DFT results

PBE predicts that inverse Heusler TiFe2Co has a formation energy per atom of -0.23 eV atom⁻¹.

r2SCAN+U gives spinel LiCoNbO4 an atomic volume of 11.1 Å³ per atom.

HSE06 gives orthorhombic Rb2PdAs2 (Cmcm) a calculated band gap of 1.57 eV.

r2SCAN gives orthorhombic Li3SCl (Pmc2_1) a net spin moment of 0.00 μB/atom.